zinc-blende magnesium sulphide | r2SCAN+D4 | cell parameter a: 5.643 Å; vs experiment: a = 5.62 Å (zincblende)